Computed values

1. Zn_6 on Mo(110)-(2×1)-O (0.5 ML, threefold hollow sites), most favorable adsorption geometry found, cluster unreacted with the surface: RPBE (remark: the same calculation in r2SCAN+rVV10 missed its lab check; a larger cell may hold a lower, longer shape; the flat form isn't level) binding energy per atom against isolated adatoms (positive if bound) 0.15 eV, energy to detach one atom as an isolated adatom 0.14 eV, energy per atom relative to the bulk metal 0.24 eV, binding energy per atom against free atoms (positive if bound) 0.50 eV, energy to split into adsorbed clusters of 3 and 3 atoms -0.12 eV
2. surface reaction Si2H6* → SiH3SiH2* + H* over Si-terminated CoSi2(111) with a preadsorbed ethylcyclopentadienyl density of 3.4 per nm², slab area 1.49 × 10⁻¹⁴ cm² per cell: harmonic transition-state theory on rev-vdW-DF2 (remark: this method missed its lab check on clean surfaces' barriers; the layer has a lower arrangement that the search missed; the barrier may be too high, as the path starts above the reactants' lowest state; a lower path may have been missed) log10 of the forward rate constant in s⁻¹ (200 °C) -11.3, log10 of the forward rate constant in s⁻¹ (300 °C) -7.4, log10 of the forward rate constant in s⁻¹ (400 °C) -4.6, log10 of the reaction probability per collision from the gas (300 °C, if the layer doesn't block it) -19.6
3. a Si dangling bond (backed by two Si and one Ge) with B in place of the Si near the interface of HfO2/SiO2 on Si0.75Ge0.25(001) strained to Si, 0.5 Å into the Si0.75Ge0.25 from interface 1, the upper (001) face of Si0.75Ge0.25 against SiO2: HSE06 hybrid DFT (remark: one site in one model; this method missed its lab check) isotropic B-11 hyperfine coupling of the atom with the most spin (charge state -1) 57.1 MHz
4. hydroxylated monoclinic ZrO2(001) with 7.5 bridging OH per nm², etch step HF(g) → F (on 1 Zr) + H (on 1 O) (HF splitting its H-F bond, starting over Zr and O), simulation box with 1.07 nm² in-plane area: r²SCAN+rVV10 (remark: not checked against measurements) adsorption energy before reaction (negative if bound) -0.71 eV, reaction energy (from the separated reactants to the product) -1.57 eV